- a free-standing (111) film of 5 cation layers cut from monoclinic (P21/c) Hf0.5Zr0.5O2, Hf and Zr in alternate planes, with 1 × (O added as a peroxide) on each face per 49 Å² cell: r2SCAN+rVV10 (remark: not checked against measurements) avg. O bond length (O CN = 2, lower-E_vac side) 1.99 Å, average Bader charge of O bonded to 2 cations at the surface with the lower vacuum level -1.23 e, avg. O bond length (O CN = 3, lower-E_vac side) 2.13 Å, average Bader charge of O bonded to 3 cations at the surface with the lower vacuum level -1.32 e, avg. O bond length (O CN = 4, lower-E_vac side) 2.20 Å, average Bader charge of O bonded to 4 cations at the surface with the lower vacuum level -1.35 e
- substrate-free ZrO2 film 6 cation layers thick, cut parallel to the (111) plane of the monoclinic P21/c crystal, without adsorbed species: r2SCAN+rVV10 (remark: not checked against measurements) avg. bond length of surface O (CN = 2) 2.01 Å, average Bader charge on surface O atoms bonded to 2 cations -1.26 e, avg. bond length of surface O (CN = 3) 2.16 Å, average Bader charge on surface O atoms bonded to 3 cations -1.34 e, avg. bond length of surface O (CN = 4) 2.22 Å, average Bader charge on surface O atoms bonded to 4 cations -1.35 e
- slab model of the orthorhombic Pca21 HfO2 (101) surface (free-standing, 8 cation layers), [001] polar axis, 1 N per 36 Å² cell replacing O on the positive side, each paired with one H⁺ added to the negative side: r2SCAN+rVV10 (remark: not checked against measurements) average bond length d_avg of O coordinated to 2 metal atoms at the surface with positive polarization charge 2.01 Å, average Bader charge of 2-fold coordinated O on the positive polar surface -1.29 e, average bond length d_avg of O coordinated to 3 metal atoms at the surface with positive polarization charge 2.12 Å, average Bader charge of 3-fold coordinated O on the positive polar surface -1.33 e